First-principles data

* pristine tungsten (110) substrate, surface W atom (bonded to H and 10 W; level with the adsorbate-free surface's top heavy atom; one of 2 alike) beside reacted HexSH (split into C6H13S (on W) and H (on W)), coverage 0.88 per nm²: r2SCAN+rVV10 (remark: other products may be lower) W–H bond length 1.90 angstrom, shortest W–W bond 2.69 angstrom, longest W–W bond length 3.16 angstrom